First-principles data

Calculations on a B vacancy defect adjacent to antisite N on the B sublattice (Vac_B–N_B) in h-BN (at the measured lattice, charge 0, spin 1/2, about Cs symmetry, nucleus: B with 3 N at 1.39 to 1.47 Å, 1.39 Å from the atom with the most spin) with DFT-HSE06 (remark: in a test radical the isotropic part was over 25% off the all-electron value) yield an isotropic ¹¹B hyperfine coupling a of -9.53 MHz and an axial ¹¹B hyperfine coupling b (A∥ = a + 2b) of 3.73 MHz.